Nb6Mg3O11 (#164), Cr replacing Mg (6-fold site), 1 out of 6 by HSE06 hybrid DFT → calculated largest energy gap near the Fermi level 0.631 eV, calculated highest occupied to lowest unoccupied eigenvalue gap 0.000 eV, maximum atom-resolved spin moment 2.803 μB
Mn6Co5Pt (Immm), (001) surface, 18.2 Å film by r2SCAN meta-GGA → vacuum work function 4.3 eV